compound	symmetry	system	functional	remark	result	measured
Na3VTe4	I-43m	-	HSE	-	calculated E_g 0.88 eV	-
NpCo2Ge2	I4/mmm	-	HSE	doubtful: the cells may be in different spin or electronic states, so their differences needn't come from the stated change	electronic density of states near the Fermi level (within about 0.2 eV) 0.342 states/eV per atom; degree of spin polarisation around E_F 41.41 %; max. atomic spin moment m_s 3.324 μB	-
InB2N2Sb	P3m1	-	r²SCAN	-	electronic density of states near the Fermi level (within about 0.2 eV) 0.141 states/eV per atom	-
Ge5Si4C3	Pm	-	rMS-RPBEl	-	electronic density of states near the Fermi level (within about 0.4 eV) 0.072 states/eV per atom	-
LaZrPd6	P4/mmm	-	GGA-PBEsol	-	electronic density of states near the Fermi level (within about 0.2 eV) 0.176 states/eV per atom	-
NaGaTe2	P-4m2	biaxial ε_∥ = +0.5%, (001) plane	HSE	-	calculated E_g 1.12 eV	-
HgMg7S6Se2	P3m1	-	PET-MAD-S 1.6 (machine-learned potential)	-	bulk modulus 54 GPa	-
Li2Ti3NbO8	P4332	-	r²SCAN	-	atomic volume 10.8 Å³/atom	-
W5Mo4	I4/mmm	-	EAM (force field)	-	atomic volume 15.8 Å³/atom	-
In5N2P3	Imm2	-	r²SCAN	-	atomic volume 21.1 Å³/atom	-
SrLaZn2Si2	C2/c	-	PET-OMat-S (machine-learned potential)	-	atomic volume 23.3 Å³/atom	-
NbMoWReSe8	Pmm2	+0.75% biaxial strain in the (010) plane	HSE06+D3(BJ)	-	calculated E_g 0.00 eV	-
Ca3YNP2	Immm	-0.75% [001] uniaxial strain	TASK	-	calculated E_g 1.56 eV	-
KNaNb2O6	Amm2	-	HSE	-	volumetric mass density 4.526 g/cc; mean nearest-neighbor separation 2.028 Å; lattice constant a 7.839 Å; b-axis length 5.652 Å; cell parameter along the c axis 5.696 Å; average distance from the Na site to its 12 nearest neighbors 2.808 Å	K0.5Na0.5NbO3 (alloy, monoclinic perovskite): density = 4.54 g/cm³ (ceramic, X-ray density, X-ray diffraction)
Ga2Al5Sb7	R3m	+2% biaxial (0001) strain at constant perpendicular cell length	r²SCAN	-	calculated E_g 0.62 eV	-
B19 VPt	Pmma	-	r²SCAN	doubtful	Hill-averaged shear modulus G_H 96.75 GPa; Young's modulus (Voigt–Reuss–Hill average) 258.3 GPa; Poisson's ratio (Voigt–Reuss–Hill average) 0.335; longitudinal wave velocity of the polycrystalline aggregate 5.178 km/s; polycrystalline shear wave velocity 2.580 km/s; Debye temperature from elastic constants 357.1 K	-
Sb2B2PAs3	Cm	-	PET-OMat-S (machine-learned potential)	-	Hill-averaged shear modulus G_H 27.47 GPa; Young's modulus (Voigt–Reuss–Hill average) 68.93 GPa; Poisson's ratio (Voigt–Reuss–Hill average) 0.255; longitudinal wave velocity of the polycrystalline aggregate 4.011 km/s; polycrystalline shear wave velocity 2.301 km/s; Debye temperature from elastic constants 276.5 K	-
YFeGa	P4/nmm	-2% biaxial strain in the (110) plane	PET-OMAD-S (machine-learned potential)	-	E_strain 8.485 meV per atom; average in-plane stress (tensile positive) -3.845 GPa	-
TiSnTe4	Cmc21	on the lattice of HfSnTe4	HSE	-	calculated E_g 0.69 eV	-
AuRh7	Fm-3m	-	HSE	-	atomic volume 14.0 Å³/atom	-
PdNi2Sn	P4/mmm	-	PET-OMat-S (machine-learned potential)	-	elastic tensor component C44 85.54 GPa; Poisson's ratio (Voigt–Reuss–Hill average) 0.323; longitudinal wave velocity of the polycrystalline aggregate 4.915 km/s; polycrystalline shear wave velocity 2.511 km/s; Debye temperature from elastic constants 346.2 K	-
PbCd4S3Te2	I4/mmm	-	MS-PBEl	doubtful: it includes the strain energy of another functional's geometry	heat of formation -0.33 eV atom⁻¹	-
MoInO4	Cmmm	-	HSE	-	calculated E_g 1.99 eV	-
CoPt2Pd3	R32	-	EAM (force field)	-	atomic volume 14.2 Å³/atom	-